DFT results

At the HSE06-D3//r2SCAN+rVV10 level, SiH2I2 adsorbed on fluorinated rutile TiO2(110), with 5.2 terminal F and 5.2 bridging F per nm² (coverage 0.87 per nm², intact) (remark: not checked against measurements; the gap nearly closes, so it's sensitive to the cell and method; depends on the slab's thickness; the surface is metastable, as it has a lower form; at best metastable, as a reacted form is lower in r2SCAN+rVV10) shows an adsorption energy (negative if bound) of -0.67 eV.
At the RPBE//rev-vdW-DF2 level, Ni(EtCp)2 adsorbed on Al-terminated Ni2Al3(10-11) (remark: the same calculation in rev-vdW-DF2 missed its lab check) shows an adsorption energy (negative if bound) of -0.69 eV and a formation energy (against Ni(s), CH4(g) and H2(g)) of 16.32 eV.
According to optB88-vdW//rev-vdW-DF2, CH₃CH₂I on Cl-precovered Rh(111) (6.0 Cl/nm²) (1.01 nm² cell) (remark: the same calculation in rev-vdW-DF2 missed its lab check on clean surfaces) has an adsorption energy (negative if bound) of -1.12 eV and a change in adsorption energy from the clean surface (positive if weaker) of 0.20 eV.
According to r2SCAN+rVV10//rev-vdW-DF2, adsorbed SiHCl₃ on the Si-terminated (111) surface of CoSi₂ at a preadsorbed Si coverage of 16.1 atoms nm⁻² (1.12 nm² cell) (remark: the same calculation in rev-vdW-DF2 missed its lab check on clean surfaces) has an adsorption energy (negative if bound) of -0.37 eV and a change in adsorption energy from the clean surface (positive if weaker) of 0.03 eV.
According to rev-vdW-DF2, N₂H₄* on N(CH₃)₂-precovered Mo(110), 2.7 N(CH₃)₂ nm⁻² (1.12 nm² cell) (remark: this method missed its lab check on clean surfaces) has an adsorption energy (negative if bound) of -1.36 eV and a change in adsorption energy from the clean surface (positive if weaker) of 0.38 eV.
According to RPBE//rev-vdW-DF2, Si₃H₈ on CO-covered, Si-terminated Mo₃Si(110) (CO coverage 3.0 nm⁻²) (1.35 nm² cell) (remark: the same calculation in rev-vdW-DF2 missed its lab check on clean surfaces; it may split as it lands) has an adsorption energy (negative if bound) of -0.85 eV and a change in adsorption energy from the clean surface (positive if weaker) of 0.10 eV.
At the r2SCAN+rVV10//rev-vdW-DF2 level, CH₃CH(CH₃)OH on F-precovered Ru(0001) (11.8 F/nm²) (1.02 nm² cell) (remark: the same calculation in rev-vdW-DF2 missed its lab check on clean surfaces) shows an adsorption energy (negative if bound) of -1.68 eV and a change in adsorption energy from the clean surface (positive if weaker) of -0.57 eV.
According to rev-vdW-DF2//r2SCAN+rVV10, ZrCl₄ on Ge(111) terminated by one H atom per surface Ge atom (coverage 0.80 per nm², intact) (remark: not checked against measurements) has an adsorption energy (negative if bound) of -0.39 eV.
According to optB88-vdW//rev-vdW-DF2, IrCp(CO)2 adsorbed on Ir(211) precovered with 7.7 O per nm² (1.82 nm² cell) (remark: the same calculation in rev-vdW-DF2 missed its lab check on clean surfaces; an adsorbed state may be short-lived) has an adsorption energy (negative if bound) of -2.05 eV.
According to RPBE-D3//r2SCAN+rVV10, adsorbed ZrCl₄ on bare amorphous HfO₂ (coverage 0.84 per nm², intact) (remark: not checked against measurements; partly dissociated, with a bond stretched by over 18%; one small patch, and a learned potential made the glass; at best metastable, as a reacted form is lower in r2SCAN+rVV10) has an adsorption energy (negative if bound) of -2.87 eV.
At the optB88-vdW//rev-vdW-DF2 level, WCl₅ on the Si-terminated tetragonal WSi₂(112) surface at an initial Cl coverage of 6.4 atoms/nm² (1.24 nm² cell) (remark: the same calculation in rev-vdW-DF2 missed its lab check on clean surfaces; the surface itself rearranges; the layer has a lower arrangement that the search missed; may include a further rebuilding of the surface) shows an adsorption energy (negative if bound) of -0.78 eV.
At the RPBE//rev-vdW-DF2 level, CH₃ adsorbed on Ni-terminated δ-Ni₂Si(100) (axes b < a < c) precovered with 2.9 PF₃ per nm² (1.05 nm² cell) (remark: the same calculation in rev-vdW-DF2 missed its lab check on clean surfaces) shows an adsorption energy (negative if bound) of -1.62 eV and a change in adsorption energy from the clean surface (positive if weaker) of 0.02 eV.